Simulation summary

| formula | space group | system | method | remark | calculated E_gap [eV] |
|---|---|---|---|---|---|
| CaGeO₃ | I4/mcm | - | B3PW91 | - | 3.76 |
| ZrTe₂ | P6₃mc | - | HSE12s | - | 0.00 |
| Ba₂TaS₂Se₂ | I4/mmm | (100) face, thickness t = 9.5 Å | DFT-PBEsol | - | 0.00 |
| Ti₃Ni₅ | Amm2 | - | DFT (LDA) | - | 0.00 |
| MgPd₂ | Pnma | - | LDA (VWN) | - | 0.00 |
| TiAgIn | - | thin film exposing the (11-20) face, thickness ~9 Å, Au replacing the outermost Ag atoms | DFT-HSE06 | - | 0.00 |
| BaMg₂As₂ | I4/mmm | (100) face, thickness t = 17.2 Å | DFT-PBEsol | - | 0.41 |
| Ba₃SrLa₄N₄Se₄ | P1 | - | DFT-HSE06 | - | 2.19 |
| Li₄Ga₄S₄Te₃Se | P1 | - | DFT-HSE06 | - | 2.99 |
| Cs₅HF₄ | I4/m | (110) face, thickness t = 20.1 Å | DFT-r2SCAN | doubtful | 2.88 |
| VMoP₂ | P-3m1 | - | PBEsol+DMFT | - | 0.00 |
| ZnBi2F12 | P-1 | sheet, 1 layer | DFT (LDA) | - | 2.32 |